DFT results

Cu at the Σ17 (530)[001] symmetric tilt boundary in bcc Mo, Γ = 1/0.87 atoms/nm²
functional: r2SCAN
remark: only its sign was checked against measurements
Rice-Wang change in the work of separation per solute atom (negative if embrittling) (solute at its most stable site on either fracture surface): -0.73 eV
change in the work of separation per area (solute at its most stable site on either fracture surface): -0.13 J/m²